## Rh(110)/ZnAs2(100) Schottky contact
r2SCAN+rVV10 with HSE06 band edges results
remark: this method failed a lab check: a barrier's change between two metals on one substrate
Ec − EF at the interface: 0.46 eV
EF − Ev at the interface: 0.42 eV

## Al substituting for Si at the TiN(001)/Si(001) interface, sheet concentration of 1.35×10¹⁴ atoms/cm²
HSE results
remark: an idealized interface; the same calculation in r2SCAN failed its lab check
electron SBH: 0.87 eV
p-type SBH: 0.28 eV